{"formula": "gaseous Hf(O)H", "case": "name: hydridooxohafnium", "xc": "binary-encounter-Bethe (BEB) theory on Hartree-Fock orbitals with an ωB97M-V threshold", "remark": "not checked against measurements; Hartree-Fock's electronic state may differ from DFT's", "kiz (Maxwellian, Te = 2 eV) [m³/s]": 5.9e-16, "kiz (Maxwellian, Te = 3 eV) [m³/s]": 3.2e-15, "kiz (Maxwellian, Te = 5 eV) [m³/s]": 1.5e-14, "kiz (Maxwellian, Te = 10 eV) [m³/s]": 6e-14}
{"formula": "gaseous CH2NH2", "case": "name: aminomethyl radical", "xc": "binary-encounter-Bethe (BEB) theory on Hartree-Fock orbitals with an ωB97M-V threshold", "remark": "not checked against measurements", "kiz (Maxwellian, Te = 2 eV) [m³/s]": 4.2e-16, "kiz (Maxwellian, Te = 3 eV) [m³/s]": 2e-15, "kiz (Maxwellian, Te = 5 eV) [m³/s]": 9.2e-15, "kiz (Maxwellian, Te = 10 eV) [m³/s]": 4e-14}
{"formula": "gaseous MoCp(OH)2", "case": "name: (cyclopentadienyl)dihydroxomolybdenum", "xc": "binary-encounter-Bethe (BEB) theory on Hartree-Fock orbitals with an ωB97M-V threshold", "remark": "not checked against measurements; Hartree-Fock's electronic state may differ from DFT's; a ground state's spin is unsure", "kiz (Maxwellian, Te = 2 eV) [m³/s]": 9.5e-16, "kiz (Maxwellian, Te = 3 eV) [m³/s]": 5.4e-15, "kiz (Maxwellian, Te = 5 eV) [m³/s]": 2.8e-14, "kiz (Maxwellian, Te = 10 eV) [m³/s]": 1.3e-13}
{"formula": "gaseous Ru(chd)(CO)3", "case": "name: tricarbonyl(1,3-cyclohexadiene)ruthenium", "xc": "binary-encounter-Bethe (BEB) theory on Hartree-Fock orbitals with an ωB97M-V threshold", "remark": "not checked against measurements; Hartree-Fock's electronic state may differ from DFT's", "kiz (Maxwellian, Te = 2 eV) [m³/s]": 7.2e-16, "kiz (Maxwellian, Te = 3 eV) [m³/s]": 5e-15, "kiz (Maxwellian, Te = 5 eV) [m³/s]": 3.1e-14, "kiz (Maxwellian, Te = 10 eV) [m³/s]": 1.6e-13}
{"formula": "gaseous SiClBr2", "case": "name: dibromochlorosilyl radical", "xc": "binary-encounter-Bethe (BEB) theory on Hartree-Fock orbitals with an ωB97M-V threshold", "remark": "not checked against measurements", "kiz (Maxwellian, Te = 2 eV) [m³/s]": 3.7e-16, "kiz (Maxwellian, Te = 3 eV) [m³/s]": 3.1e-15, "kiz (Maxwellian, Te = 5 eV) [m³/s]": 2e-14, "kiz (Maxwellian, Te = 10 eV) [m³/s]": 1e-13}
{"formula": "gaseous Ge(CH2Ph)Cl3", "case": "name: (benzyl)trichlorogermane", "xc": "binary-encounter-Bethe (BEB) theory on Hartree-Fock orbitals with an ωB97M-V threshold", "remark": "not checked against measurements", "kiz (Maxwellian, Te = 2 eV) [m³/s]": 6e-16, "kiz (Maxwellian, Te = 3 eV) [m³/s]": 4.9e-15, "kiz (Maxwellian, Te = 5 eV) [m³/s]": 3.3e-14, "kiz (Maxwellian, Te = 10 eV) [m³/s]": 1.7e-13}
{"formula": "gaseous YCl2I", "case": "name: dichloroiodoyttrium", "xc": "binary-encounter-Bethe (BEB) theory on Hartree-Fock orbitals with an ωB97M-V threshold", "remark": "not checked against measurements; Hartree-Fock's electronic state may differ from DFT's", "kiz (Maxwellian, Te = 2 eV) [m³/s]": 4.9e-16, "kiz (Maxwellian, Te = 3 eV) [m³/s]": 4.1e-15, "kiz (Maxwellian, Te = 5 eV) [m³/s]": 2.6e-14, "kiz (Maxwellian, Te = 10 eV) [m³/s]": 1.2e-13}
{"formula": "gaseous C2F3Cl", "case": "name: chlorotrifluoroethylene", "xc": "binary-encounter-Bethe (BEB) theory on Hartree-Fock orbitals with an ωB97M-V threshold", "remark": "not checked against measurements", "kiz (Maxwellian, Te = 2 eV) [m³/s]": 1.1e-16, "kiz (Maxwellian, Te = 3 eV) [m³/s]": 9.6e-16, "kiz (Maxwellian, Te = 5 eV) [m³/s]": 6.9e-15, "kiz (Maxwellian, Te = 10 eV) [m³/s]": 4.2e-14}